Relaxed structures from a DFT study of cyclo[CH(SiH2)CHCHCHCH] adsorbed on Si-terminated HfSi(210) (axes b < c < a)

They can include metastable forms and reference structures, such as a clean host or a free molecule. Learned potentials proposed many of the starting structures, and made any amorphous part.

A slab (C5H7Hf24Si25), relaxed in rev-vdW-DF2 with the first 20 atoms held:
61
Lattice="11.48 0 0 -4.7718 9.3161 0 0 0 22.5" pbc="T T F"
Si 0.788 1.233 6
Si 4.815 4.577 6
Si -1.598 5.891 6
Si 2.429 9.235 6
Hf 9.566 1.217 6.156
Hf 3.223 2.393 6.156
Hf 7.18 5.875 6.156
Hf 0.837 7.051 6.156
Hf 6.514 2.595 6.669
Hf 0.172 3.771 6.669
Hf 4.129 7.253 6.669
Hf -2.214 8.428 6.669
Si 4.923 0.411 6.825
Si 8.95 3.754 6.825
Si 2.537 5.069 6.825
Si 6.564 8.412 6.825
Si 2.329 3.303 8.543
Si 7.395 4.618 8.543
Si -0.057 7.961 8.543
Si 5.009 9.276 8.543
Hf 4.687 4.601 8.749
Hf 0.734 1.111 8.752
Hf -1.653 5.765 8.752
Hf 2.298 9.274 8.758
Hf 4.033 1.352 9.24
Hf 1.637 5.995 9.227
Hf 6.8 7.141 9.245
Hf 9.171 2.483 9.252
Si 0.071 3.757 9.345
Si -2.311 8.428 9.342
Si 6.45 2.534 9.389
Si 4.077 7.164 9.376
Hf 2.232 3.342 11.176
Hf 7.374 4.539 11.194
Hf -0.134 8.008 11.208
Si 2.616 7.95 11.197
Hf 4.99 9.187 11.182
Si -0.152 2.075 11.345
Si -2.521 6.743 11.337
Si 4.953 3.335 11.367
Hf 1.598 0.093 11.618
Hf -0.809 4.734 11.615
Hf 6.735 1.195 11.706
Hf 4.337 5.918 11.754
Si 3.953 1.229 12.043
Si 1.581 5.826 12.007
Si 6.686 7.208 12.027
Si 9.036 2.546 12.068
Si 1.257 8.52 13.611
H 6.667 0.671 13.715
H 4.672 8.081 14.086
C 3.941 7.297 14.274
H 5.212 5.493 14.359
C 4.222 5.95 14.445
H 0.147 8.666 14.623
C 2.556 7.565 14.738
C 3.046 5.3 15
H 2.966 4.231 15.195
C 2.074 6.234 15.2
H 1.073 6.052 15.589
H 2.582 8.311 15.561

A slab (C5H7Hf24Si25), relaxed in rev-vdW-DF2 with the first 20 atoms held:
61
Lattice="11.48 0 0 -4.7718 9.3161 0 0 0 22.5" pbc="T T F"
Si 0.788 1.233 6
Si 4.815 4.577 6
Si -1.598 5.891 6
Si 2.429 9.235 6
Hf 9.566 1.217 6.156
Hf 3.223 2.393 6.156
Hf 7.18 5.875 6.156
Hf 0.837 7.051 6.156
Hf 6.514 2.595 6.669
Hf 0.172 3.771 6.669
Hf 4.129 7.253 6.669
Hf -2.214 8.428 6.669
Si 4.923 0.411 6.825
Si 8.95 3.754 6.825
Si 2.537 5.069 6.825
Si 6.564 8.412 6.825
Si 2.329 3.303 8.543
Si 7.395 4.618 8.543
Si -0.057 7.961 8.543
Si 5.009 9.276 8.543
Hf 0.737 1.113 8.764
Hf 4.679 4.615 8.76
Hf -1.65 5.766 8.765
Hf 2.299 9.272 8.757
Hf 4.027 1.34 9.235
Hf 1.651 5.992 9.2
Si 6.446 2.53 9.349
Hf 9.173 2.488 9.252
Hf 6.79 7.143 9.253
Si -2.31 8.415 9.346
Si 0.066 3.761 9.386
Si 4.071 7.182 9.369
Hf 2.232 3.311 11.206
Hf 7.364 4.525 11.191
Hf -0.167 8.034 11.175
Hf 4.992 9.192 11.192
Si -0.164 2.074 11.34
Si 4.952 3.319 11.323
Si -2.534 6.729 11.339
Si 2.589 8.037 11.327
Hf 1.589 0.08 11.626
Hf 6.726 1.256 11.623
Hf 4.35 5.896 11.696
Hf -0.818 4.727 11.751
Si 1.515 5.966 11.847
Si 3.995 1.186 12.049
Si 9.023 2.524 12.074
Si 6.663 7.205 12.078
H 2.428 3.212 13.31
Si 2.471 4.767 13.526
H 3.925 5.263 13.873
H -1.992 5.312 14.218
H -0.221 3.326 14.414
C -0.93 5.42 14.461
C -0.019 4.389 14.55
C -0.295 6.652 14.9
H -0.777 7.63 14.896
C 1.282 4.946 15.042
C 0.983 6.385 15.284
H 1.716 7.108 15.638
H 1.727 4.39 15.884

A slab (C5H7Hf24Si25), relaxed in rev-vdW-DF2 with the first 20 atoms held:
61
Lattice="11.48 0 0 -4.7718 9.3161 0 0 0 22.5" pbc="T T F"
Si 0.788 1.233 6
Si 4.815 4.577 6
Si -1.598 5.891 6
Si 2.429 9.235 6
Hf 9.566 1.217 6.156
Hf 3.223 2.393 6.156
Hf 7.18 5.875 6.156
Hf 0.837 7.051 6.156
Hf 6.514 2.595 6.669
Hf 0.172 3.771 6.669
Hf 4.129 7.253 6.669
Hf -2.214 8.428 6.669
Si 4.923 0.411 6.825
Si 8.95 3.754 6.825
Si 2.537 5.069 6.825
Si 6.564 8.412 6.825
Si 2.329 3.303 8.543
Si 7.395 4.618 8.543
Si -0.057 7.961 8.543
Si 5.009 9.276 8.543
Hf 4.689 4.624 8.738
Hf 0.741 1.111 8.751
Hf -1.653 5.765 8.758
Hf 2.304 9.276 8.755
Hf 4.029 1.334 9.245
Hf 9.192 2.496 9.247
Hf 1.64 6.009 9.233
Hf 6.792 7.15 9.225
Si -2.312 8.418 9.344
Si 6.455 2.522 9.377
Si 0.079 3.782 9.387
Si 4.062 7.187 9.351
Si -0.101 2.039 11.246
Hf 2.233 3.344 11.195
Si 4.901 3.321 11.25
Hf 7.352 4.523 11.202
Hf -0.142 8.027 11.182
Hf 4.997 9.168 11.174
Si -2.536 6.752 11.279
Si 2.564 8.001 11.363
Hf 1.602 0.077 11.617
Hf 4.357 5.91 11.628
Hf 6.742 1.282 11.707
Hf -0.841 4.71 11.826
Si 9.126 2.442 12.03
Si 1.613 5.874 12.022
Si 6.659 7.21 12.035
Si 3.973 1.222 12.08
Si 6.923 3.384 13.647
H 6.761 1.801 13.739
C 9.813 3.034 14.001
C -0.518 3.948 14.13
C -2.438 5.219 14.277
C -1.048 5.266 14.303
H 9.978 2.011 14.355
H 0.496 3.635 14.368
H -3.087 6.088 14.375
H -0.452 6.172 14.412
C 8.587 3.792 14.522
H 5.802 3.749 14.585
H 8.51 3.638 15.623

A slab (C5H7Hf24Si25), relaxed in rev-vdW-DF2 with the first 20 atoms held:
61
Lattice="11.48 0 0 -4.7718 9.3161 0 0 0 22.5" pbc="T T F"
Si 0.788 1.233 6
Si 4.815 4.577 6
Si -1.598 5.891 6
Si 2.429 9.235 6
Hf 9.566 1.217 6.156
Hf 3.223 2.393 6.156
Hf 7.18 5.875 6.156
Hf 0.837 7.051 6.156
Hf 6.514 2.595 6.669
Hf 0.172 3.771 6.669
Hf 4.129 7.253 6.669
Hf -2.214 8.428 6.669
Si 4.923 0.411 6.825
Si 8.95 3.754 6.825
Si 2.537 5.069 6.825
Si 6.564 8.412 6.825
Si 2.329 3.303 8.543
Si 7.395 4.618 8.543
Si -0.057 7.961 8.543
Si 5.009 9.276 8.543
Hf 4.69 4.629 8.74
Hf 0.74 1.111 8.75
Hf -1.65 5.769 8.756
Hf 2.303 9.272 8.76
Hf 4.029 1.339 9.227
Hf 9.183 2.473 9.235
Hf 1.645 6.002 9.235
Hf 6.791 7.15 9.239
Si 0.071 3.762 9.342
Si -2.312 8.418 9.345
Si 6.456 2.527 9.381
Si 4.071 7.185 9.406
Si 4.904 3.329 11.225
Hf 2.226 3.355 11.169
Hf 7.36 4.521 11.235
Hf -0.153 8.019 11.177
Hf 4.994 9.207 11.188
Si -0.121 2.079 11.329
Si -2.533 6.743 11.357
Si 2.562 8.002 11.355
Hf 1.597 0.091 11.617
Hf -0.805 4.747 11.618
Hf 6.735 1.293 11.735
Hf 4.367 5.892 11.792
Si 3.973 1.228 12.05
Si 9.104 2.523 12.002
Si 1.563 5.877 12.026
Si 6.67 7.242 12.024
H 6.52 1.959 13.675
Si 7 3.501 13.726
H 3.509 3.906 14.114
H 3.425 6.576 14.126
C 4.322 4.573 14.391
C 4.293 5.962 14.401
H 8.07 3.281 14.763
C 5.572 4.134 15.021
C 5.467 6.446 15.098
H 5.714 7.497 15.24
C 6.196 5.372 15.525
H 5.512 3.256 15.68
H 7.148 5.407 16.052

A slab (C5H7Hf24Si25), relaxed in rev-vdW-DF2 with the first 20 atoms held:
61
Lattice="11.48 0 0 -4.7718 9.3161 0 0 0 22.5" pbc="T T F"
Si 0.788 1.233 6
Si 4.815 4.577 6
Si -1.598 5.891 6
Si 2.429 9.235 6
Hf 9.566 1.217 6.156
Hf 3.223 2.393 6.156
Hf 7.18 5.875 6.156
Hf 0.837 7.051 6.156
Hf 6.514 2.595 6.669
Hf 0.172 3.771 6.669
Hf 4.129 7.253 6.669
Hf -2.214 8.428 6.669
Si 4.923 0.411 6.825
Si 8.95 3.754 6.825
Si 2.537 5.069 6.825
Si 6.564 8.412 6.825
Si 2.329 3.303 8.543
Si 7.395 4.618 8.543
Si -0.057 7.961 8.543
Si 5.009 9.276 8.543
Hf 4.687 4.624 8.745
Hf -1.652 5.77 8.749
Hf 2.298 9.272 8.748
Hf 0.732 1.116 8.76
Hf 4.027 1.335 9.234
Hf 9.175 2.488 9.246
Hf 1.642 5.997 9.241
Hf 6.789 7.131 9.246
Si 6.448 2.53 9.34
Si 0.067 3.769 9.344
Si 4.067 7.185 9.399
Si -2.317 8.433 9.366
Hf 2.228 3.348 11.175
Si 4.918 3.276 11.24
Hf 7.317 4.519 11.225
Hf -0.119 8.007 11.183
Hf 4.972 9.229 11.204
Si -0.167 2.135 11.3
Si -2.489 6.751 11.271
Si 2.574 7.98 11.365
Hf 6.748 1.246 11.608
Hf -0.802 4.758 11.624
Hf 1.599 0.181 11.681
Hf 4.397 5.879 11.744
Si 6.725 7.316 11.925
Si 9.017 2.591 12.05
Si 4.021 1.201 12.079
Si 1.593 5.864 12.057
C 6.208 5.308 13.518
H 1.001 0.143 13.695
H 6.718 4.346 13.719
C 6.916 6.647 13.742
Si 6.096 9.31 13.711
C 4.887 5.508 14.092
H 7.962 6.591 14.07
H 4.119 4.728 14.15
C 4.697 6.815 14.502
C 6.002 7.563 14.575
H 10.615 1.077 14.729
H 3.757 7.188 14.911
H 6.316 7.652 15.636
